gaseous Ni(CO)3(PMe3), name: tricarbonyl(trimethylphosphine)nickel by G0W0@ωB97X-D3(BJ)//ωB97X-D3(BJ) (remark: not checked against measurements) => negative of the energy of occupied level 13 relative to vacuum, counted from the highest, degenerate levels grouped 15.5 eV, negative of the energy of occupied level 14 relative to vacuum, counted from the highest, degenerate levels grouped 15.9 eV, negative of the energy of occupied level 15 relative to vacuum, counted from the highest, degenerate levels grouped 18.2 eV, negative of the energy of occupied level 16 relative to vacuum, counted from the highest, degenerate levels grouped 18.4 eV, negative of the energy of occupied level 17 relative to vacuum, counted from the highest, degenerate levels grouped 18.7 eV, negative of the energy of occupied level 18 relative to vacuum, counted from the highest, degenerate levels grouped 22.9 eV
wurtzite AlN (P63mc), Sc on Al's site next to a vacancy of N, charge 0, spin 1/2, about Cs symmetry by hybrid DFT (HSE06) => net unpaired spin on all aluminum atoms combined 0.43 electrons, net unpaired spin on all nitrogen atoms combined 0.21 electrons, net unpaired spin on all scandium atoms combined 0.36 electrons
Pt(111)/wz-AlN(0001)/Pt(111) heterostructure under short-circuit conditions, 8 cation planes thick, fcc Pt strained to fit the film, abrupt single-domain model, with 1 N removed and 1 O added for each outermost cation at its top interface by TASK on r²SCAN+rVV10 geometries (remark: not checked against measurements; an electrode reconstructed; such voltages were far off in lab checks, mostly with the wrong sign) => built-in bias Vbi (TE minus BE electron barrier, D = 0) -2.03 V
Ge(100)-(2×1) with two Cl atoms per dimer, one at each end, N atom (in C8H24HfN4; bonded to 2 C and Hf, and to Ge of the surface) of reacted Hf(NMe2)4 (turned into C8H24ClHfN4 (with Cl from the slab, on Ge)), coverage 0.78 per nm² by r²SCAN ΔSCF on r²SCAN+rVV10 geometries (remark: not checked against measurements; other products may be lower) => N 1s core-level shift with respect to N bound to 2 C and Hf in gas-phase Hf(NMe2)4 1.39 eV, initial-state term of ΔEB(N 1s), referenced to N coordinated to 2 C and Hf in the free Hf(NMe₂)₄ molecule 3.38 eV, part of the N 1s core-level shift arising from screening of the core hole, referenced to N bonded to 2 C and Hf in tetrakis(dimethylamino)hafnium vapor -1.99 eV
reaction NiCp(NO)* → Ni(NO)* + (Cp)* on Al/Ni-terminated NiAl(110) precovered with 2.1 CH3CH(CH2)CH3 per nm², 0.94 nm² cell by harmonic transition-state theory on r²SCAN+rVV10//rev-vdW-DF2 (remark: the same calculation in rev-vdW-DF2 missed its lab check on clean surfaces' barriers; a lower path may have been missed; DFT didn't follow the whole path; may be too fast, as any rise to the separated fragments isn't counted) => log10 of the forward rate constant in s⁻¹ at 200 °C -12.5, log10 of the forward rate constant in s⁻¹ at 300 °C -7.9, log10 of the forward rate constant in s⁻¹ at 400 °C -4.7, log₁₀ of the reaction probability per gas-surface collision at 300 °C, without blocking by the layer -1.2
FSG dielectric (SiOF) with [F] = 7 at.% (Si36F8O68), one NH3 molecule, at one cell's bottleneck, in a ring of 10 Si and 10 O atoms, centred 2.28 Å from the nearest atom of the undisturbed glass, closest contact H to O 2.07 Å by r²SCAN+rVV10 (remark: not checked against measurements; the glass is a bond-switching model) => percolation barrier for permeation through the glass, measured from the free gas 0.09 eV, Ea for diffusion (highest transition state on the easiest route through the glass vs. the most stable site) 0.72 eV, ZPE correction to the permeation barrier 0.09 eV
replacement of H2O in [GeF2(H2O)] by F⁻ to form [GeF3]⁻ in aqueous solution by ωB97M-V/SMD//B3LYP-D4 with no outer waters (remark: this method missed its lab check; the method's mean absolute error on like measurements is 9.3 log units) => log stability constant (log₁₀ K) at 25 °C 19.4, standard reaction Gibbs energy at 25 °C -110.8 kJ/mol
monolayer PtSe2 on a polar monolayer of α-In2Se3-type In2Te3, 2×2 on √3×√3 cells, rotated by 30°, the polar layer strained to fit, the polar layer's dipole towards PtSe2, which lies on its fourfold side by HSE06 on r²SCAN+rVV10 geometries (remark: not checked against measurements) => conduction band edge difference (PtSe2 minus polar layer) -0.508 eV, EC of PtSe2 relative to E_vac on the polar-layer side of the stack -5.089 eV